Mo(110) with one threefold-site O atom per two top-layer Mo atoms (2×1 periodicity), surface Mo atom (bonded to 2 O and 10 Mo, and to O and C of the adsorbate; 0.9 Å below the adsorbate-free surface's top heavy atom) beside intact adsorbed CO2, coverage 0.89 × 10¹⁴ cm⁻²; RPBE ΔSCF on r2SCAN+rVV10 geometries; EB(Mo 3d5/2) (EF = 0, calibrated to one experimental line): 228.46 eV; Mo 3d5/2 chemical shift referenced to the substrate's own Mo 3d5/2 line: 0.56 eV